At the r2SCAN+rVV10 level, the reaction H2S → SH* + H* (dissociative adsorption) on bare alpha-quartz SiO2 (0001) with bridging-oxygen (siloxane) termination (1.44 nm² surface cell) (remark: one edge is a state of the slab's back) shows a vacuum-aligned highest occupied eigenvalue of the initial slab of -8.78 eV and a slab ε_LUMO referenced to the vacuum level (before reaction) of -2.26 eV.

At the HSE06//r2SCAN+rVV10 level, mixed H/Cl-terminated Si(100)-(2×1), made from the one-H-per-dimer-atom surface by replacing 6.8 H per nm² with Cl (surface unit cell of 1.18 nm²) (remark: r2SCAN+rVV10 missed its lab check on level shifts) shows an E_HOMO of the slab (vs. vacuum level) of -6.52 eV and a LUMO energy of the slab with respect to the vacuum level of -4.80 eV.